Computed values

(001)-oriented monoclinic HfO2 with an aminated surface of 3.8 NH2 bridges and 3.8 OH bridges per nm², reaction aniline → NHPh* + H* (by N-H scission), 1.06 nm² supercell, gas pressure 10 Pa | transition-state theory on ωB97M-V//r2SCAN+rVV10 (remark: r2SCAN+rVV10 missed its lab check on sticking probabilities; the product can fall back, so it assumes a further step that takes 1 s; the slab has a lower form; with estimated vibrations) | base-10 logarithm of the per-site net rate in s⁻¹ at 150 °C, assuming no competing reactions -8.1 | base-10 logarithm of the per-site net rate in s⁻¹ at 250 °C, assuming no competing reactions -9.2 | base-10 logarithm of the per-site net rate in s⁻¹ at 350 °C, assuming no competing reactions -9.9 | base-10 logarithm of the per-site net rate in s⁻¹ at 450 °C, assuming no competing reactions -10.4
α-cristobalite SiO2(101) with 4.9 NH2 per nm², band of the symmetric N-H stretch of weakly hydrogen-bonded NH2 bonded to Si (the lower in wavenumber of 2 such; 4 modes per cell), 1.6 nm² cell | r2SCAN+rVV10 (remark: such values missed their lab check in r2SCAN+rVV10; one of several forms of this termination; rough for a hydrogen-bonded group) | anharmonic frequency (Morse estimate) 3257 1/cm
a-Al2O3/(-201) β-Ga2O3 heterostructure, Ga atom (bonded to 5 O at 1.88 to 2.08 Å; 0.4 Å into the β-Ga2O3 from the interface) in a stack | r2SCAN ΔSCF on HSE06 geometries (remark: atoms' shifts narrowly missed their lab check; one small model of the interface; the glass has partly ordered) | Ga 2p CLS vs. the average BE in the β-Ga2O3 interior -0.02 eV
gaseous Rh(SiH3), name: (silyl)rhodium | ωB97M-V without VV10//ωB97X-D3(BJ) | total dipole moment 3.45 D
amorphous InGaZnO4 quenched at 3 K/ps, Ga atom (bonded to 5 O; 2.23 Å from the defect) at an O vacancy holding one H (charge -1; as H on metal; the missing O was bonded to 1 In, 1 Ga and 2 Zn; nearest metals Zn at 1.6 Å, Zn at 1.9 Å, Ga at 2.2 Å, In at 2.6 Å and Ga at 3.0 Å) | LAK on r2SCAN geometries (remark: such values missed their lab check; a learned potential made the glass; metals trap two of the electrons, and in HSE06 such forms are almost never as stable as charge +1) | C_Q (e²qQ/h) of ⁷¹Ga 21.3 MHz
GaN, beryllium-hydrogen pair (Be_Ga–H_i), charge 0, C3v symmetry, atom: the defect's H, with 1 N as neighbours | r2SCAN | Einstein wavenumber ν̃_E in the stiffest direction with the remaining atoms held fixed 3450 1/cm | Einstein wavenumber along the intermediate principal axis (all other atoms fixed) 701 1/cm | ν̃_E (softest axis, all other atoms fixed) 700 1/cm
Lu/Nb co-substituted Pca2₁ HfO2 (Lu on 6.25% of cation sites, Nb on 6.25% of cation sites), fully relaxed, one Hf28Lu2Nb2O64 special quasirandom structure (SQS), single-domain, x_1 along the long axis and x_3 along P, with P referenced to fluorite | LDA (remark: not checked against measurements) | elastic stiffness coefficient c44 (Voigt notation) 93 GPa | elastic stiffness coefficient c55 (Voigt notation) 99 GPa | elastic stiffness coefficient c66 (Voigt notation) 140 GPa
Ru in No. 194, monovacancy (VRu) | RPBE + transition-state theory with r2SCAN vibrations (remark: the same calculation in r2SCAN missed its lab check on diffusion in compounds, but not in pure metals) | log10 of the defect diffusivity in the basal plane in cm²/s at 300 °C -20.2
Si(001)-(2×1)-H surface, reaction H* + H* → H2(g) (recombinative desorption) at facing atoms of two dimer rows (Si-H and Ge-H), 2.36 nm² simulation cell | transition-state theory on HSE06-D3(BJ)//r2SCAN+rVV10 with a ωB97M-V cluster correction (remark: r2SCAN+rVV10 missed its lab check on barriers; the path was followed in a higher electronic state) | log10 k (k in s⁻¹) at 400 °C -8.3 | log10 k (k in s⁻¹) at 600 °C -3.4 | log10 k (k in s⁻¹) at 800 °C -0.3 | log10 k (k in s⁻¹) at 1000 °C 1.9
isolated neutral Cd–Hg atom pair, b = 0 trajectory on the lowest electronic state found, as a function of relative translational energy | scalar-relativistic r2SCAN (remark: not checked against measurements) | minimum internuclear distance at a collision energy of 1 eV 2.362 Å | minimum internuclear distance at a collision energy of 3 eV 2.121 Å | minimum internuclear distance at a collision energy of 10 eV 1.838 Å | minimum internuclear distance at a collision energy of 30 eV 1.575 Å | minimum internuclear distance at a collision energy of 100 eV 1.281 Å | minimum internuclear distance at a collision energy of 300 eV 1.017 Å
*BH2F → *BH2 + *F over Mo(110) | r2SCAN+rVV10//rev-vdW-DF2 (remark: the same calculation in rev-vdW-DF2 missed its lab check) | transition-state energy relative to the adsorbed reactant 0.64 eV | E_a,app (from the gas-phase reactant) -1.66 eV
the aqueous cleavage of the In-N bond of In(OH)2(H2O)-NH2 (a cluster model of InN) by HF, 3 further explicit waters, etchant at 1 mol/L, a path on which the metal first binds the new group | r2SCAN-D4/SMD//B3LYP-D4 (remark: this method missed its lab check; includes the metal's uptake of water; the metal may hold too few waters) | reactant-complex free energy at 25 °C, referenced to the free reactants -39.8 kJ/mol | free energy of the In–F bond-forming transition state TS1 relative to the isolated reactants at 25 °C -16.5 kJ/mol | Gibbs free energy change from the separated reactants to the bond-intact intermediate bearing a new non-water ligand on the metal center at 25 °C -49.5 kJ/mol | free energy of the second transition state (In–N bond breaking) relative to the isolated reactants at 25 °C 2.4 kJ/mol | Gibbs free energy change from the separated reactants to the product complex at 25 °C -16.4 kJ/mol
InSb in No. 216, under uniaxial tension along [110], all other stress components relaxed | r2SCAN | lowest phonon frequency at 20% tensile strain (small-supercell wavevectors, translational modes excluded, negative if imaginary) 0.92 THz
alpha-Al2O3 in R-3c, C on Al's site next to Zn on Al's site, charge +2, C1 symmetry, atom: the defect's C, with 3 O as neighbours | r2SCAN | Einstein wavenumber ν̃_E in the stiffest direction with the remaining atoms held fixed 1260 1/cm | Einstein wavenumber along the intermediate principal axis (all other atoms fixed) 1205 1/cm | ν̃_E (softest axis, all other atoms fixed) 732 1/cm
Al(C2H5)3Cl(ads) → Al(C2H5)3(ads) + Cl(ads) on IrAl(110) with mixed Al/Ir termination | r2SCAN+rVV10//rev-vdW-DF2 (remark: this method puts whole depositions too far uphill; a bond is so stretched that an adsorbate may be little more than its pieces) | reaction energy with each species adsorbed separately -0.10 eV
amorphous In-Ga-Zn oxide (In:Ga:Zn = 3:1:1), Zn atom (bonded to 4 O; 3.42 Å from the defect) at an O vacancy holding one H (charge +1; as H on metal; the missing O was bonded to 2 In and 1 Zn; nearest metals In at 1.8 Å, Zn at 1.9 Å, In at 2.1 Å, In at 3.3 Å and Zn at 3.4 Å) | LAK on r2SCAN geometries (remark: such values missed their lab check; a learned potential made the glass; includes a lasting rearrangement of the glass) | ⁶⁷Zn quadrupole coupling constant (C_Q) 31.4 MHz
reaction of the adsorbed tetramethylethylenediamine complex Co(tmeda)Cl2 with adsorbed Al(CH3)2 to yield the adsorbates Co(tmeda)Cl and Al(CH3)2Cl on CoAl(110) terminated by aluminum and cobalt, tmeda: tetramethylethylenediamine | harmonic transition-state theory on rev-vdW-DF2 (remark: this method missed its lab check on barriers; only an estimate, as no saddle converged) | log10 of the forward reaction rate per site in s⁻¹ at unit coverages and 200 °C 9.5 | log10 of the forward reaction rate per site in s⁻¹ at unit coverages and 300 °C 9.7 | log10 of the forward reaction rate per site in s⁻¹ at unit coverages and 400 °C 9.8 | lg(k_rev/s⁻¹) at 300 °C, site-normalised, unit coverages 4.0
intermediate in the aqueous cleavage of the Ti-N bond of Ti(NH2)3-NHTi(NH2)3 (a cluster model of a nitrogen-rich nitride of Ti) by HF2⁻, 3 further explicit waters, etchant at 1 mol/L, a path on which the metal first binds the new group; at this point: with the bond whole and a new group other than water on the metal | B3LYP-D4/C-PCM | Ti-N bond distance (bond to the leaving group) 2.183 Å
(2×1)-reconstructed Si(100) surface with each dimer atom capped by one Br, surface Br atom (bonded to Si; level with the surface's top heavy atom; one of 8 alike) | r2SCAN on r2SCAN+rVV10 geometries | ground-state QTAIM charge of Br -0.65 e | Bader charge of Br with the core hole (hole charge included) 0.02 e
adsorbate-free (111) surface of CoSi2 with Si/Co/Si as its top three atomic layers, C atom (in C3H5O; bonded to O and C, and to Co of the surface) of reacted EtCOOH (split into C3H5O (on Co and Si) and OH (on Si)), adsorbate coverage of 0.91 per nm² | r2SCAN ΔSCF on r2SCAN+rVV10 geometries (remark: not checked against measurements; other products may be lower) | binding-energy shift of the C 1s photoelectron peak, vacuum-referenced by adding the adsorbate-free surface's work function, relative to C attached to 2 O and one C in gas-phase propanoic acid -4.63 eV | initial-state part of the C 1s shift (relative to C bonded to 2 O and C in gaseous EtCOOH, after adding the adsorbate-free surface's work function) 0.26 eV | final-state (screening) part of the C 1s shift (relative to C bonded to 2 O and C in gaseous EtCOOH, after adding the adsorbate-free surface's work function) -4.89 eV
wurtzite ZnO with Mg on 50% of the cation sites, (0001) film at +1% biaxial strain, one quasi-random Zn24Mg24O48 cell, uniform polarization reversal through the layered hexagonal structure | r2SCAN+rVV10 (remark: not checked against measurements) | barrier height for polarization switching 115.0 meV per formula unit | relative energy of the reversed state (initial state = 0, dopants not redistributed) 0.0 meV per formula unit
the gas-phase dissociation Ni(C2Me2)(CO)3⁻ (in loosely held pieces) → Ni(CO)3⁻ + MeC≡CMe, C2Me2: 2-butyne | ωB97M-V//ωB97X-D3(BJ) (remark: not checked against measurements) | E_diss at 0 K 0.11 eV
tetragonal (P42/nmc) ZrO2 with Gd on 6.25% of the cation sites and Ta on 6.25% of the cation sites, stress-free, one quasi-random Zr28Gd2Ta2O64 cell | r2SCAN (remark: not checked against measurements) | shortest axis of the pseudocubic unit cell 5.107 Å | intermediate pseudocubic lattice parameter 5.115 Å | largest pseudocubic lattice parameter 5.245 Å
surface step TiBr4* + SiI3* → TiBr3* + SiBrI3* on the silicon-terminated (111) face of C54 TiSi2 | rev-vdW-DF2 (remark: this method puts whole depositions too far uphill) | reaction energy with each species adsorbed separately 0.88 eV